First-principles data

1. Fm-3m MgSe(100) with an I4/mcm AgAuF4(100) overlayer: r2SCAN+rVV10 work of interfacial separation 1.23 J m-2, shortest interatomic distance across the interface 1.88 Å, interfacial dipole shift 1.50 eV
2. Pm-3m ZrRu(110) with an I4/mmm In(110) overlayer, lattice match 2: r2SCAN+rVV10 work of interfacial separation 2.58 J m-2, shortest interatomic distance across the interface 2.73 Å, contact potential difference -0.180 eV
3. R-3c AlF3(0001) with a P6_3/mmc MoTe2(0001) overlayer: r2SCAN+rVV10 work of interfacial separation 0.169 J m-2, shortest interatomic distance across the interface 3.15 Å, interfacial dipole shift -0.142 eV
4. Fm-3m NaCl(100) with a R-3m NaLuS2(10-14) overlayer: r2SCAN+rVV10 work of interfacial separation 0.777 J m-2, shortest interatomic distance across the interface 2.74 Å, interfacial dipole shift 0.918 eV
5. C2/c Ta2O5(100) on F-43m BeS(110): r2SCAN+rVV10 work of interfacial separation 1.30 J m-2, shortest interatomic distance across the interface 1.59 Å, interfacial dipole shift -0.722 eV
6. Fd-3m LiGa(111) with a P6_3/mmc Cd(0001) overlayer: r2SCAN+rVV10 work of interfacial separation 1.02 J m-2, shortest interatomic distance across the interface 2.68 Å, contact potential difference 0.854 eV
7. Pm-3m PbTiO3(100) with a P-6m2 WC(10-10) overlayer: r2SCAN+rVV10 (remark: this method failed a lab check: work of separation) work of interfacial separation 1.24 J m-2
8. Pbam Pb3O4(110) on Fm-3m HfO2(111): r2SCAN+rVV10 work of interfacial separation 0.571 J m-2, shortest interatomic distance across the interface 2.12 Å, interfacial dipole shift -1.07 eV